Simulation summary

Pd4Cu2Zn3 (P-3m1) by r2SCAN => E_f -0.38 eV atom⁻¹
Ti2AuO (Cmcm) by r2SCAN => first-neighbor distance r(Ti–O) 2.11 Å, first-neighbor distance r(Ti–Au) 2.68 Å
Sr2Mg4GaSn3 (P-4m2) by r2SCAN => n(Ga 4s) per atom summed over filled states 1.6, barycentre of the filled part of the Ga 4s band referenced to the Fermi energy -5.55 eV, n(Ga 4p) per atom summed over filled states 2.8, barycentre of the filled part of the Ga 4p band referenced to the Fermi energy -1.95 eV, n(Sn 5s) per atom summed over filled states 1.7, barycentre of the filled part of the Sn 5s band referenced to the Fermi energy -7.28 eV
Ta2Pd5Pt5 (C2/m) by r2SCAN => R(450 nm) 59 %, R(550 nm) 60 %, R(633 nm) 62 %, R(650 nm) 62 %
CaYAgTeSe2 (Cmcm) by r2SCAN+rVV10 => volume 26.4 Å³/atom
Ta3Cr (P4/mmm) by r2SCAN => volume 16.5 Å³/atom
C32H28Cl4CuN6O2 (P-1) by r2SCAN+rVV10 => depth of the other spin channel's band edge below the valence band maximum 0.22 eV, absolute difference between majority- and minority-spin CBM energies 1.95 eV
Cm2TeS2 (P-3m1) by r2SCAN+rVV10 => electron effective mass m* 1.50 m₀
Tl3ThNp2Te6 (C2/m) by r2SCAN+rVV10 => avg. Bader vol. (Tl) 31.9 Å3, avg. Bader vol. (Th) 24.9 Å3, avg. Bader vol. (Np) 24.7 Å3, avg. Bader vol. (Te) 42.4 Å3
TiAgIn (Cmcm) by r2SCAN => avg. Bader charge (Ti) 0.90 e, avg. Bader charge (Ag) -0.35 e, avg. Bader charge (In) -0.54 e
Ti2Ni2GaBi (I-42d) by r2SCAN => energy separation between the two highest valence bands 0.00 eV
Y2Ru3Ga (R-3m) by r2SCAN => CIE L* 81, CIELAB a* 0.00, b* (CIELAB color) 4, C* (CIELAB color) 4